DFT results

* α-Al<sub>2</sub>O<sub>3</sub>, defect pair of a zinc-for-aluminum substitution and a germanium-for-aluminum substitution (ZnAl–GeAl), charge -1, spin 1/2, about C3 symmetry, nucleus: O with 2 Al at 1.83 Å, 1 Ge at 1.99 Å and 1 Zn at 2.22 Å, 1.99 Å from the atom with the most spin, mean of 3 alike: DD-PBE0 on HSE06 geometries (remark: this charge is never the stable one) ¹⁷O isotropic hyperfine coupling constant -57.9 MHz, anisotropic ¹⁷O hyperfine coupling constant b (A∥ = a + 2b) -9.92 MHz, nuclear quadrupole coupling constant of ¹⁷O 3.18 MHz, spin density integrated over the atom's Voronoi cell 0.058 electrons
* rutile O<sub>2</sub>Ti, defect pair of a vacancy on the oxygen sublattice and a magnesium-for-titanium substitution (VO–MgTi), charge -1, spin 1/2, about C1 symmetry, nucleus: O with 3 Ti at 1.88 to 2.05 Å, 2.05 Å from the atom with the most spin, mean of 2 alike: DD-PBE0 on HSE06 geometries ¹⁷O isotropic hyperfine coupling constant 4.70 MHz, anisotropic ¹⁷O hyperfine coupling constant b (A∥ = a + 2b) -2.10 MHz, nuclear quadrupole coupling constant of ¹⁷O 1.29 MHz, spin density integrated over the atom's Voronoi cell 0.013 electrons
* cubic In<sub>2</sub>O<sub>3</sub>, osmium-for-indium substitution (OsIn), charge +2, spin 3/2, on the In site with 6 O at a mean 2.18 Å, about S6 symmetry, nucleus: O with 4 In at 2.11 to 2.25 Å, 4.01 Å from the atom with the most spin, mean of 6 alike: DD-PBE0 on HSE06 geometries ¹⁷O isotropic hyperfine coupling constant -0.63 MHz, anisotropic ¹⁷O hyperfine coupling constant b (A∥ = a + 2b) -0.25 MHz, nuclear quadrupole coupling constant of ¹⁷O 1.74 MHz, spin density integrated over the atom's Voronoi cell 0.002 electrons
* MgO [Fm-3m], Al on Mg's site next to Sc on Mg's site, charge +1, spin 1/2, about C2v symmetry, nucleus: O with 1 Al at 1.93 Å, 4 Mg at 2.05 to 2.35 Å and 1 Sc at 2.20 Å, 2.2 Å from the atom with the most spin, mean of 2 alike: DD-PBE0 on HSE06 geometries ¹⁷O isotropic hyperfine coupling constant -7.48 MHz, anisotropic ¹⁷O hyperfine coupling constant b (A∥ = a + 2b) -3.20 MHz, nuclear quadrupole coupling constant of ¹⁷O -1.36 MHz, spin density integrated over the atom's Voronoi cell 0.035 electrons
* α-quartz SiO2 [P3221], S on O's site next to interstitial Cu, charge 0, spin 1/2, about C1 symmetry, nucleus: O with 2 Si at 1.61 to 1.66 Å, 2.86 Å from the atom with the most spin: DD-PBE0 on HSE06 geometries (remark: this charge is never the stable one) ¹⁷O isotropic hyperfine coupling constant -77.6 MHz, anisotropic ¹⁷O hyperfine coupling constant b (A∥ = a + 2b) -17.9 MHz, nuclear quadrupole coupling constant of ¹⁷O -4.43 MHz, spin density integrated over the atom's Voronoi cell 0.110 electrons
* ZrSiO4 [I41/amd], La on Zr's site next to La on Zr's site, charge +2, spin 2, about C2 symmetry, nucleus: O with 1 Si at 1.65 Å and 1 Zr at 2.12 Å, with the most spin, mean of 2 alike: PBEsol on HSE06 geometries (remark: the defect's images may have set the spin's place) ¹⁷O isotropic hyperfine coupling constant -6.74 MHz, anisotropic ¹⁷O hyperfine coupling constant b (A∥ = a + 2b) -17.5 MHz, nuclear quadrupole coupling constant of ¹⁷O -6.50 MHz, spin density integrated over the atom's Voronoi cell 0.446 electrons
* m-O<sub>2</sub>Zr, defect pair of a niobium-for-zirconium substitution and a germanium-for-zirconium substitution (NbZr–GeZr), charge -2, spin 1/2, about C1 symmetry, nucleus: O with 1 Nb at 2.15 Å and 3 Zr at 2.17 to 2.28 Å, 2.15 Å from the atom with the most spin: DFT-HSE06 ¹⁷O isotropic hyperfine coupling constant 1.56 MHz, anisotropic ¹⁷O hyperfine coupling constant b (A∥ = a + 2b) -3.25 MHz, nuclear quadrupole coupling constant of ¹⁷O -1.07 MHz, asymmetry parameter η 0.71, spin density integrated over the atom's Voronoi cell 0.027 electrons, PAW-sphere p spin population of the atom 0.005 electrons
* cubic Y2O3 [Ia-3], interstitial H next to interstitial H, charge -1, spin 1/2, about C3 symmetry, nucleus: O with 4 Y at 2.26 to 2.35 Å and 1 H at 2.40 Å, 2.4 Å from the atom with the most spin, mean of 3 alike: DFT-HSE06 (remark: this charge is never the stable one) ¹⁷O isotropic hyperfine coupling constant -21.1 MHz, anisotropic ¹⁷O hyperfine coupling constant b (A∥ = a + 2b) -13.1 MHz, nuclear quadrupole coupling constant of ¹⁷O -1.15 MHz, asymmetry parameter η 0.39, spin density integrated over the atom's Voronoi cell 0.075 electrons, local s-channel spin population (PAW-sphere projection) 0.003 electrons
* monoclinic HfO<sub>2</sub> [#14], defect pair of a tin-for-hafnium substitution and a tin-for-hafnium substitution (SnHf–SnHf), charge +1, spin 1/2, about C1 symmetry, nucleus: O with 1 Sn at 2.17 Å and 2 Hf at 2.18 to 2.24 Å, with the most spin: r2SCAN on HSE06 geometries (remark: in a test radical the isotropic part was over 25% off the all-electron value) ¹⁷O isotropic hyperfine coupling constant -73.1 MHz, anisotropic ¹⁷O hyperfine coupling constant b (A∥ = a + 2b) -92.5 MHz
* h-BN, defect pair of a silicon-for-boron substitution and an oxygen-for-nitrogen substitution (SiB–ON), at the measured lattice, charge -1, spin 1/2, about C1 symmetry, nucleus: O with 2 B at 1.39 to 1.40 Å, part of the defect, 2.37 Å from the atom with the most spin: r2SCAN on HSE06 geometries (remark: this charge is never the stable one; in a test radical the isotropic part was over 25% off the all-electron value) ¹⁷O isotropic hyperfine coupling constant -84.6 MHz, anisotropic ¹⁷O hyperfine coupling constant b (A∥ = a + 2b) -9.69 MHz
* tetragonal HfO<sub>4</sub>Si [#141], scandium-for-hafnium substitution (ScHf), charge +1, spin 1, about C1 symmetry, nucleus: O with 1 Si at 1.65 Å and 2 Hf at 2.18 to 2.28 Å, 4.39 Å from the atom with the most spin: PBEsol on HSE06 geometries (remark: a lower, rearranged state exists) ¹⁷O isotropic hyperfine coupling constant -10.4 MHz, anisotropic ¹⁷O hyperfine coupling constant b (A∥ = a + 2b) -16.8 MHz, nuclear quadrupole coupling constant of ¹⁷O 2.64 MHz, spin density integrated over the atom's Voronoi cell 0.214 electrons
* β-Ga2O3 [C2/m], C on O's site next to a vacancy of O, charge -1, spin 1/2, on the O site with 3 Ga at a mean 1.91 Å and the O site with 4 Ga at a mean 2.01 Å, about Cs symmetry, nucleus: O with 4 Ga at 1.89 to 2.06 Å, 1.89 Å from the atom with the most spin: DD-PBE0 on HSE06 geometries (remark: this charge is never the stable one) ¹⁷O isotropic hyperfine coupling constant -44.9 MHz, anisotropic ¹⁷O hyperfine coupling constant b (A∥ = a + 2b) -8.72 MHz, nuclear quadrupole coupling constant of ¹⁷O -2.09 MHz, spin density integrated over the atom's Voronoi cell 0.053 electrons
* rutile O<sub>2</sub>Sn [#136], silver-for-tin substitution (AgSn), charge 0, spin 1/2, about C2h symmetry, nucleus: O with 1 Ag at 2.03 Å and 2 Sn at 2.07 to 2.09 Å, 2.03 Å from the atom with the most spin, mean of 2 alike: DFT-HSE06 ¹⁷O isotropic hyperfine coupling constant -14.8 MHz, anisotropic ¹⁷O hyperfine coupling constant b (A∥ = a + 2b) -6.66 MHz, nuclear quadrupole coupling constant of ¹⁷O 9.42 MHz, asymmetry parameter η 0.74, spin density integrated over the atom's Voronoi cell 0.036 electrons, local s-channel spin population (PAW-sphere projection) 0.002 electrons
* InGaZnO4 [P2/m], Hf on In's site next to Zn on Ga's site, Ga and Zn ordered in rows, charge +1, spin 1/2, on the In site with 6 O at a mean 2.19 Å, about Cs symmetry, nucleus: O with 3 Zn at 1.97 to 1.98 Å and 1 Ga at 1.99 Å, 2.65 Å from the atom with the most spin: r2SCAN on HSE06 geometries (remark: in a test radical the isotropic part was over 25% off the all-electron value) ¹⁷O isotropic hyperfine coupling constant -10.5 MHz, anisotropic ¹⁷O hyperfine coupling constant b (A∥ = a + 2b) -14.1 MHz
* rutile GeO<sub>2</sub> [#136], gold-for-germanium substitution (AuGe), charge 0, spin 1/2, about C2h symmetry, nucleus: O with 3 Ge at 1.87 to 1.90 Å, 4.47 Å from the atom with the most spin, mean of 4 alike: DD-PBE0 on HSE06 geometries ¹⁷O isotropic hyperfine coupling constant -2.73 MHz, anisotropic ¹⁷O hyperfine coupling constant b (A∥ = a + 2b) -1.58 MHz, nuclear quadrupole coupling constant of ¹⁷O 8.05 MHz, spin density integrated over the atom's Voronoi cell 0.008 electrons
* HfZrO4 [Pc], Pt on Hf's site, polar orthorhombic phase, Hf and Zr in alternate (001) planes, charge +1, spin 1/2, about C1 symmetry, nucleus: O with 2 Hf at 2.01 to 2.18 Å and 1 Zr at 2.16 Å, 2.76 Å from the atom with the most spin: DD-PBE0 on HSE06 geometries ¹⁷O isotropic hyperfine coupling constant -2.50 MHz, anisotropic ¹⁷O hyperfine coupling constant b (A∥ = a + 2b) -2.88 MHz, nuclear quadrupole coupling constant of ¹⁷O 1.56 MHz, spin density integrated over the atom's Voronoi cell 0.015 electrons
* OZn, defect pair of a lithium-for-zinc substitution and a silver-for-zinc substitution (LiZn–AgZn), charge 0, spin 1, about Cs symmetry, nucleus: O with 3 Zn at 2.01 to 2.02 Å and 1 Ag at 2.10 Å, 2.1 Å from the atom with the most spin: DFT-HSE06 ¹⁷O isotropic hyperfine coupling constant -24.7 MHz, anisotropic ¹⁷O hyperfine coupling constant b (A∥ = a + 2b) -31.1 MHz, nuclear quadrupole coupling constant of ¹⁷O -7.33 MHz, asymmetry parameter η 0.08, spin density integrated over the atom's Voronoi cell 0.400 electrons, local s-channel spin population (PAW-sphere projection) 0.009 electrons